| Compound | Case | Functional | Remark | Result |
|---|---|---|---|---|
| bare Re(0001) substrate | ordered monolayer of the thiol C10H5F17S (R-SH → RS* + ½ H2, R = 1H,1H,2H,2H-perfluorodecyl) | r2SCAN+rVV10 on rev-vdW-DF2 geometries | this kind of calculation missed its lab check | grafting density giving the lowest per-molecule energy (of 2.54, 3.05 and 3.81) 3.05 molecules/nm² |
| bare (100)-oriented MgO surface | ordered monolayer of the carboxylic acid C13H26O2 (R-COOH → RCOO* + H*, R = dodecyl, H* on a surface anion) | rev-vdW-DF2 | this kind of calculation missed its lab check | grafting density giving the lowest per-molecule energy (of 3.25, 3.79 and 4.55) 4.55 molecules/nm² |
| bare Ta(110) substrate | ordered monolayer of the thiol C6HF5S (R-SH → RS* + ½ H2, R = pentafluorophenyl) | r2SCAN+rVV10 on rev-vdW-DF2 geometries | this kind of calculation missed its lab check; at one density or more, a packing with broken molecules is lower, so the layer may not last; at one density or more, a ring has leant over, and binds through its carbons | grafting density giving the lowest per-molecule energy (of 3.26, 3.72 and 4.35) 3.26 molecules/nm² |
| bare Al(111) | ordered monolayer of the alkyne C14H26 (R-C≡CH → RCC* + ½ H2, R = dodecyl) | rev-vdW-DF2 | this kind of calculation missed its lab check | grafting density giving the lowest per-molecule energy (of 3.63, 4.15 and 4.84) 3.63 molecules/nm² |